Computed values

With r²SCAN, we obtain for NiSn$_{3}$(0001) (P6$_{3}$/m) (7.9 Å film) a surface energy of 0.56 J/m2.

With sX-LDA, we obtain for CdCN$_{2}$(11$\bar{2}$0) (R$\bar{3}$m) (12.3 Å film) (remark: doubtful: it includes the strain energy of another functional's geometry) a surface energy of 0.65 J/m2.

With SG4, we obtain for Mg$_{4}$IrPtAl$_{2}$(11$\bar{2}$0) (P$\bar{6}$m2) (4.3 Å film) (remark: doubtful: it includes the strain energy of another functional's geometry) a surface energy of 1.39 J/m2.

Calculations on the (110) surface of Cs2SrSn2S4 (C2/m) (7.9 Å film) with PET-OMat-S (machine-learned potential) yield a surface energy of 0.14 J/m2.

With vdW-DF3-opt1, we obtain for Sc$_{3}$RhGa$_{2}$(110) (P4/mmm) (9.3 Å film) (remark: doubtful: it includes the strain energy of another functional's geometry) a surface energy of 1.50 J/m2.

With HSE12, we obtain for the (001) surface of Pb2SeTe (P4/nmm) (12.6 Å film) (remark: doubtful: it includes the strain energy of another functional's geometry) a surface energy of 0.14 J/m2.

Calculations on Cs$_{2}$UO$_{4}$(100) (I4/mmm) (10.9 Å film) with optPBE-vdW (remark: doubtful: it includes the strain energy of another functional's geometry) yield a surface energy of 0.61 J/m2.

Calculations on the (001) surface of Ti3Nb2 (I4/mmm) (7.3 Å film) with HSE06 (remark: doubtful: it includes the strain energy of another functional's geometry) yield a surface energy of 1.77 J/m2.